Computed values

According to harmonic transition-state theory on r²SCAN+rVV10//rev-vdW-DF2, loss of N(CH$_{3}$)$_{3}$ from surface-bound AlH$_{3}$(N(CH$_{3}$)$_{3}$), giving AlH$_{3}$* + N(CH$_{3}$)$_{3}$*, on Al/Ru-terminated RuAl(110) (remark: the same calculation in rev-vdW-DF2 missed its lab check on barriers; it probably has a faster way to split; the slab's lower magnetic state isn't used) has a log10 k$_{f}$(200 °C) in s⁻¹ of 6.6, a log10 k$_{f}$(300 °C) in s⁻¹ of 7.9, a log10 k$_{f}$(400 °C) in s⁻¹ of 8.8, a log10 of the backward rate constant in site⁻¹ s⁻¹ at 300 °C and unit coverages of 8.3 and a log10 of the reactive sticking probability at 300 °C of 0.0.

According to harmonic transition-state theory on RPBE//rev-vdW-DF2, the CH$_{3}$CCHC* → CH$_{2}$CCHC* + H* step on a θ-CuAl$_{2}$(101) slab with mixed Al/Cu termination has a log10 k$_{f}$(200 °C) in s⁻¹ of -3.1, a log10 k$_{f}$(300 °C) in s⁻¹ of -0.3, a log10 k$_{f}$(400 °C) in s⁻¹ of 1.7 and a log10 of the backward rate constant in site⁻¹ s⁻¹ at 300 °C and unit coverages of 6.3.

According to harmonic transition-state theory on optB88-vdW//rev-vdW-DF2, the reaction Ni(Me-amd)2* → Ni(CH3NC(CH3)NCH2)(Me-amd)* + H* on Ni/Si-terminated NiSi(111) precovered with 3.9 I per nm² (1.54 nm² cell, Me-amd: N,N'-dimethylacetamidinate) (remark: the same calculation in rev-vdW-DF2 missed its lab check on clean surfaces' barriers; the surface itself rearranges; the layer rearranges into a higher form than its reference, and a lower one may exist; an adsorbed state may be short-lived; it may split as it lands; the barrier may be far too high, as the path may not begin at the reactant's lowest pose; may be too fast, as any rise to the separated fragments isn't counted) has a log10 k$_{f}$(200 °C) in s⁻¹ of -1.2, a log10 k$_{f}$(300 °C) in s⁻¹ of 1.1 and a log10 k$_{f}$(400 °C) in s⁻¹ of 2.8.

At the harmonic transition-state theory on optB88-vdW//rev-vdW-DF2 level, the reaction tmm* → CH2C(CH)CH2* + H* on Hf/N-terminated HfN(100) (tmm: trimethylenemethane) (remark: the same calculation in rev-vdW-DF2 missed its lab check on barriers) shows a log10 k$_{f}$(200 °C) in s⁻¹ of -1.8, a log10 k$_{f}$(300 °C) in s⁻¹ of 0.8, a log10 k$_{f}$(400 °C) in s⁻¹ of 2.6 and a log10 of the backward rate constant in site⁻¹ s⁻¹ at 300 °C and unit coverages of 5.7.